DFT results

GeI4Zn (Pm, #6) was studied in r2SCAN+D4, where its V/N equals 38.2 A^3/atom.